Simulation summary

With DFT (r2SCAN), we obtain for the (110) surface of Pd₃NbZr₄ in P4/mmm, tetragonal (4.8 Å film) an average nearest-neighbor distance ⟨dNN⟩ of 2.676 Å, a height difference between the highest and lowest nuclei in the film of 2.581 Å and a min. internuclear distance of 2.650 Å.
With hybrid DFT (HSE06), we obtain for the (010) surface of ordered Ba₀.₅Ca₀.₅O in Pnma, orthorhombic (9.2 Å film) an average nearest-neighbor distance ⟨dNN⟩ of 2.338 Å, a height difference between the highest and lowest nuclei in the film of 8.377 Å and a min. internuclear distance of 2.133 Å.
Calculations on a (100)-oriented film of AgPd₈Fe₂ (about 13 Å thick (on the ordered crystal's own axes), with Mn for the outermost Fe) with DFT (PBEsol) yield an average nearest-neighbor distance ⟨dNN⟩ of 2.614 Å, a distance between the outermost atomic planes of 12.26 Å and a shortest interatomic distance between a substituted site and the remainder of the film of 2.536 Å.
Calculations on strontium hafnate in P4/mbm, tetragonal with DFT (PBEsol) (remark: doubtful) yield an average nearest-neighbor distance ⟨dNN⟩ of 2.173 Å.